{"compound": "rocksalt MgO", "system": "I4/mmm phase under (001) epitaxial strain to match VN", "method": "GGA-PBEsol", "remark": "not checked against measurements", "strain energy relative to the stress-free cell [meV per formula unit]": 46.7, "mean in-plane stress (positive if tensile) [GPa]": -13.3, "imposed biaxial strain (positive if tensile) [%]": -3.24}
{"compound": "rutile TiO2 with 1 Al for Ti and 1 F for O in 8 formula units", "system": "lowest arrangement found, (001) film at 0% biaxial strain, space group Cm", "method": "r2SCAN+rVV10", "remark": "not checked against measurements", "strain energy relative to the stress-free cell [meV per formula unit]": 0.0, "mean in-plane stress (positive if tensile) [GPa]": 0.0}
{"compound": "zirconium-alloyed rutile TiO2 containing 1 Zr in place of Ti per 8 formula units", "system": "commensurately strained (101) thin film on RuO2, film space group P1", "method": "DFT-LDA", "remark": "not checked against measurements; for one orientation of the dopants", "strain energy relative to the stress-free cell [meV per formula unit]": 37.6, "mean in-plane stress (positive if tensile) [GPa]": -8.4, "strain imposed on the film's plane through the basal lattice constant (positive if tensile) [%]": -3.46, "strain imposed on the film's plane through lattice constant c (positive if tensile) [%]": 3.96}
{"compound": "cell of 16 MgO formula units in the NaCl structure with 4 Be substituting for Mg", "system": "(111)-oriented film epitaxially constrained to the VN lattice, one special quasirandom structure, space group P1", "method": "DFT-LDA", "remark": "not checked against measurements; for one orientation of the dopants", "strain energy relative to the stress-free cell [meV per formula unit]": 12.1, "mean in-plane stress (positive if tensile) [GPa]": -5.2, "imposed biaxial strain (positive if tensile) [%]": -1.90}